Computed values

Cu5Ge (copper germanide) (C2/m) by r2SCAN meta-GGA => shortest distance from Cu to its first shell of neighbours 2.505 Å, longest distance from Cu to its first shell of neighbours 2.616 Å
CuHg2AlSe4 (copper mercury aluminum selenide) (Cm) by r2SCAN meta-GGA => shortest distance from Cu to its first shell of neighbours 2.386 Å, longest distance from Cu to its first shell of neighbours 2.615 Å
CuAsSe4 (C2/m) by DFT (PBEsol) => shortest distance from Cu to its first shell of neighbours 2.499 Å, longest distance from Cu to its first shell of neighbours 2.532 Å
Co2Pt2Cu3 (C2/m) by DFT (PBEsol) => shortest distance from Cu to its first shell of neighbours 2.491 Å, longest distance from Cu to its first shell of neighbours 2.760 Å
intermetallic AgAuCu4 (C2/m) by r2SCAN meta-GGA => shortest distance from Cu to its first shell of neighbours 2.575 Å, longest distance from Cu to its first shell of neighbours 2.860 Å
CoCu6Al7 (P2/m) by r2SCAN meta-GGA => shortest distance from Cu to its first shell of neighbours 2.523 Å, longest distance from Cu to its first shell of neighbours 3.018 Å